Calculated properties

Within r²SCAN, tetragonal ThCuPO [P4/nmm] is found to have an absolute value of the nuclear quadrupole coupling constant of copper of 1.25 MHz, a highest zero-field quadrupole resonance frequency of the Cu nuclei of 0.625 MHz, a zz component of the P electric-field-gradient tensor in its principal axis system of 0.36 ×10²¹ V/m², a η of the EFG at P of 0.00, a zz component of the O electric-field-gradient tensor in its principal axis system of 0.94 ×10²¹ V/m² and a η of the EFG at O of 0.00.

Within r²SCAN+U, trigonal SrCeInBr₆ [P-31c] is found to have an absolute value of the nuclear quadrupole coupling constant of indium of 11.2 MHz, a highest zero-field quadrupole resonance frequency of the In nuclei of 1.86 MHz, a zz component of the Br electric-field-gradient tensor in its principal axis system of -8.07 ×10²¹ V/m², a η of the EFG at Br of 0.63, an absolute value of the nuclear quadrupole coupling constant of bromine of 60.2 MHz and a highest zero-field quadrupole resonance frequency of the Br nuclei of 32.1 MHz.

Within r²SCAN, tetragonal HfTi₂InN [P4/mmm] is found to have an absolute value of the nuclear quadrupole coupling constant of titanium of 46.1 MHz, a highest zero-field quadrupole resonance frequency of the Ti nuclei of 9.70 MHz, a zz component of the In electric-field-gradient tensor in its principal axis system of 3.68 ×10²¹ V/m², a η of the EFG at In of 0.07, an absolute value of the nuclear quadrupole coupling constant of indium of 68.7 MHz and a highest zero-field quadrupole resonance frequency of the In nuclei of 11.5 MHz.

Within r²SCAN, monoclinic Ca₂LaPd₄Ga₂ [C2/m] is found to have an absolute value of the nuclear quadrupole coupling constant of lanthanum of 65.9 MHz, a highest zero-field quadrupole resonance frequency of the La nuclei of 13.9 MHz, a zz component of the Ga electric-field-gradient tensor in its principal axis system of 9.17 ×10²¹ V/m², a η of the EFG at Ga of 0.17, an absolute value of the nuclear quadrupole coupling constant of gallium of 37.9 MHz and a highest zero-field quadrupole resonance frequency of the Ga nuclei of 19.0 MHz.